RPA@r2SCAN run on Mg2AlTaO6 (space group R3) finished: formation enthalpy = -3.14 eV/atom
HSE06 run on Hf5CoZn4 (space group P4/mmm) finished: formation enthalpy = -0.14 eV/atom
LDA run on YO2 (space group P4_2/mnm) (remark: doubtful: it includes the strain energy of another functional's geometry) finished: formation enthalpy = -2.80 eV/atom
rSCAN run on PbRuO3 (space group P21/m) finished: formation enthalpy = -1.16 eV/atom
PET-MAD-S 1.6+D3(BJ) (machine-learned potential) run on C3H9ClSi (space group P2_1/m) finished: formation enthalpy = -0.36 eV/atom
WC run on CsY2TlSe4 (space group P-6m2) finished: formation enthalpy = -1.69 eV/atom
r2SCAN+rVV10 run on Hf2Ni2SiGe3 (space group Amm2) finished: formation enthalpy = -0.45 eV/atom
HSE06+D3(BJ) run on Mo3Se4Te2 (space group P-6m2) (remark: doubtful: it includes the strain energy of another functional's geometry) finished: formation enthalpy = -0.56 eV/atom